Computed values

crystal; symmetry; case; method; remark; lowest optical-branch frequency at the BZ center (negative for an imaginary mode) [1/cm]
rock-salt germanium carbide; Fm3̄m, #225; +1.5% biaxial strain in the (001) plane; r2SCAN meta-GGA; doubtful; -143.9
cesium oxide; R3̄m, #166; +3% uniaxial strain along [1-100], other dimensions held; DFT (PBE); -; 46.81